Calculated properties

Crystal	Case	Functional	Remark	Result
loss of Br from Al(CH3CH(CH2)CH3)2Br* to form Al(CH3CH(CH2)CH3)2* + Br* on the Al3Sc(111) facet with a mixed aluminum–scandium top layer	-	rev-vdW-DF2	this method missed its lab check; no saddle, as the path falls straight to the products	energy of the proposed path's top above the adsorbed reactant 0.02 eV; energy of the proposed path's top relative to the gas-phase reactant -1.93 eV
Al on Ti's site in a stack of monoclinic HfO2(010) between TiN(001) electrodes with 3.7 more O per nm²	in the electrode's outer plane at interface 1, at a site bonded to 5 N + 1 O, 9.4×10¹³ per cm²	HSE06	one site in one model; only its sign was checked against measurements	shift of the electron barrier (positive if the effective work function rises) 0.00 eV